DFT results

Within PBE+D3(BJ), a 2D sheet of TaSe2 (P63/mmc, #194) (1 layer) is found to have a mean nearest-neighbor separation of 2.600 Å, a thickness d from the bottommost to the topmost atom of 3.361 Å and an a-axis length of 3.437 Å.
CaZn3Cu2 (Cmmm, #65) was studied in LDA, where its volume per atom equals 15.0 Å³ per atom.
Within r2SCAN+rVV10, Cr substituting for W in 2H-WS2 (P63/mmc) (1 in 8) (remark: doubtful) is found to have an energy of substitution of 0.90 eV.
GeSiN2O(100) (P21, #4) (9.6 Å film) was studied in r2SCAN+rVV10, where its electron affinity (EA) equals 3.62 eV.